{"formula": "clean Si(001)-2×1", "case": "reaction GeH3CH3(g) → GeH2CH3* + H* (dissociative adsorption) at the two atoms of one dimer (bare Si and bare Si), 2.36 nm² cell", "xc": "transition-state theory on HSE06-D3(BJ)//r2SCAN+rVV10", "remark": "r2SCAN+rVV10 missed its lab check on barriers", "log10 k (s⁻¹) for barrier crossing from the adsorbed state, 800 °C": 10.8, "log10 k (s⁻¹) for barrier crossing from the adsorbed state, 1000 °C": 11.0}